Q: What does r²SCAN give for BaMgTe2 [Pnma]?
A: The net magnetic moment is 0.0 μB per atom.

Q: What does r²SCAN give for AgCdInPo3 [Cm]?
A: The net magnetic moment is 0.0 μB per atom.

Task: estimate the r²SCAN+rVV10 result for Sr3Al2N4 [Pnna].
Answer: net magnetic moment 0.0 μB per atom

Task: estimate the r²SCAN result for Sc3SbSe2 [R-3m, No. 166].
Answer: net magnetic moment 0.0 μB per atom

Q: What does HSE give for lithium orthothioborate [Pnma, No. 62]?
A: The net magnetic moment is 0.0 μB per atom.

Task: estimate the GGA-PBEsol result for KCaFe4P4 [P4/mmm].
Answer: net magnetic moment 0.0 μB per atom

Task: estimate the r²SCAN+rVV10 result for La5PSe4 [R-3m, No. 166].
Answer: net magnetic moment 0.0 μB per atom

Q: What does r²SCAN give for HgPb4 [R-3m, No. 166]?
A: The net magnetic moment is 0.0 μB per atom.

Task: estimate the r²SCAN result for Pr2Zn2I [P-6m2, No. 187] (remark: 4f moments left out).
Answer: net magnetic moment 0.0 μB per atom

Q: What does r²SCAN+U give for molybdenum(IV) oxide [Pnma, No. 62]?
A: The net magnetic moment is 0.7 μB per atom.

Q: What does r²SCAN give for praseodymium(III) phosphate [I41/amd, No. 141] (remark: 4f moments left out)?
A: The net magnetic moment is 0.0 μB per atom.

Q: What does r²SCAN give for hexagonal zinc metatitanate?
A: The net magnetic moment is 0.0 μB per atom.

Task: estimate the HSE06+D3 result for SbSiTe3 [P-31m, No. 162].
Answer: net magnetic moment 0.0 μB per atom

Task: estimate the r²SCAN result for TlSrCl3 [Pnma, No. 62].
Answer: net magnetic moment 0.0 μB per atom

Task: estimate the r²SCAN result for SnP4O12 [Pbcn].
Answer: net magnetic moment 0.0 μB per atom

Task: estimate the HSE result for Ba17HgCr12S36 [P1] (remark: the magnetic order is undecided).
Answer: net magnetic moment 0.0 μB per atom